Computed values

With r²SCAN, we obtain for NaYF4 [P4/mmm, no. 123] an optical permittivity ε_opt of 2.17, a min. optical phonon freq. of 161 1/cm, a maximum zone-center phonon frequency with LO-TO splitting of 484 1/cm and a frequency of Na vibrating in phase with its periodic images of 195 1/cm.
Calculations on ZnGa2O4 [Imma, no. 74] with r²SCAN yield a computed bandgap of 2.1 eV.
Calculations on Ca2Mg2Pd [I4/mmm, no. 139] with r2SCAN, for the best-conducting or the mean polarisation yield an energy ħω_pl of the lowest plasma resonance (highest-conductivity or mean polarisation) of 9.99 eV.
With r²SCAN, we obtain for scheelite-type NaReO4 a maximum phonon frequency ω_max at the Gamma point (no NAC) of 991 1/cm, a wavenumber of the most intense Raman band in the 700–1400 cm⁻¹ region of 985 1/cm, a Raman efficiency of the most intense line between 700 and 1400 cm⁻¹ of 292.0 10⁻⁹ per cm and steradian, a total Raman dS/dΩ (non-LO modes, 700–1400 cm⁻¹) of 368.5 10⁻⁹ per cm and steradian and an area of the dominant Raman band in the 700–1400 cm⁻¹ window normalised to the whole-spectrum area of 37 %.
With r²SCAN, we obtain for Ca3Bi2Ge3O12 [Ia-3d, no. 230] a crystallographic density Dx of 5.76 g/cm3, a formation energy ΔEcp relative to the most competing phases of 35 meV/atom and an energy of cohesion of 5.03 eV/atom.
Calculations on PbFCl-type SrBrF with r²SCAN yield a volume per atom of 22 Å³/atom.
With r²SCAN, we obtain for Bi2HgSe2Cl4 [C2/m] a volume per atom of 29 Å³/atom.
With r²SCAN, we obtain for tetragonal double perovskite Ba2HoTaO6 a static k value of 36. In the lab, Ba(Ho0.5Ta0.5)O3 (alloy, Fm-3m) shows a static permittivity of 39.6 (ceramic, microwave frequency).
With r²SCAN, we obtain for Zr7B10N2 [P-3m1, no. 164] a magnetic moment of 0.0 μB/atom.
With r2SCAN+rVV10, we obtain for SiS2-type BeI2 a computed lowest direct bandgap of 4.45 eV.
Calculations on Cd3In [Pm-3m, no. 221] with r²SCAN yield a volume per atom of 23 Å³/atom.
With r²SCAN, we obtain for cubic perovskite CsSnF3 a magnetic moment of 0.0 μB/atom.
Calculations on TiP2S6 [Fdd2, no. 43] with HSE06 yield a computed lowest direct bandgap of 2.36 eV.
With r²SCAN, we obtain for TaGaAl2 [I4/mmm, no. 139] an electrical resistivity at 300 K of 21 μΩ-cm.
Calculations on Ca2Ir3Al9 [Cmcm, no. 63] with r2SCAN, Reuss's bound at 300 K yield a bulk modulus (Reuss bound) at 300 K calculated with r²SCAN of 113.9 GPa.
Calculations on TiH [P63/mmc, no. 194] with r²SCAN yield a volume per atom of 9 Å³/atom.